* F-43m InP containing 6.1×10²⁰ cm⁻³ of Sn_P defects (3.12% of P sites), regular array of uncharged dopant atoms, r2SCAN+rVV10-optimized cell of the undoped host, spin-orbit effects omitted: TASK on r2SCAN geometries (remark: not checked against measurements; its carriers are neither clearly free nor bound; the valence band edge is ill-defined) mean energy of the majority-spin Sn p level in the valence band (above the valence band edge) -0.11 eV, bottom of the majority-spin Sn p level in the valence band (above the valence band edge) -0.30 eV, top of the majority-spin Sn p level in the valence band (above the valence band edge) 0.12 eV, filling of the majority-spin Sn p level in the valence band 100 %, share on Sn of the majority-spin Sn p level in the valence band 27 %